Computed values

* potassium iron(II) fluoride [Cmmm]: r²SCAN+U ΔE_f -2.78 eV per atom
* anti-bixbyite magnesium arsenide: r²SCAN+rVV10 ΔE_f -0.78 eV per atom; vs experiment: formation enthalpy = -421 kJ/mol (cubic)
* NaIrO3 [Cmcm]: r²SCAN+rVV10 ΔE_f -1.22 eV per atom
* Pd9Tl2Sb [I4mm]: r²SCAN ΔE_f -0.28 eV per atom
* Zr6P2O [C2/m]: LDA ΔE_f -1.48 eV per atom
* Zr3Fe4Si4 [Immm]: r²SCAN ΔE_f -0.62 eV per atom
* Ba2NpNbO6 [C2/m]: r²SCAN ΔE_f -3.24 eV per atom
* RbLiSe [P4/nmm]: r²SCAN+rVV10 ΔE_f -1.39 eV per atom